{"compound": "an isolated pair of neutral Ne and Pt atoms", "system": "lowest electronic state found, relative to the separate atoms", "method": "scalar-relativistic r2SCAN", "remark": "not checked against measurements; lacks spin-orbit coupling, which matters here", "pair potential V(r) at r = 2.6 Å [eV]": 0.066, "pair potential V(r) at r = 2.8 Å [eV]": 0.023}
{"compound": "neutral Sb atom interacting with a neutral Ta atom in vacuum", "system": "lowest-energy state found, with respect to the isolated atoms", "method": "scalar-relativistic r2SCAN", "remark": "not checked against measurements; lacks spin-orbit coupling, which matters here", "pair potential V(r) at r = 1.1 Å [eV]": 186.4, "pair potential V(r) at r = 1.2 Å [eV]": 122.6, "pair potential V(r) at r = 1.3 Å [eV]": 81.04, "pair potential V(r) at r = 1.4 Å [eV]": 53.32, "pair potential V(r) at r = 1.5 Å [eV]": 35.04, "pair potential V(r) at r = 1.6 Å [eV]": 22.77}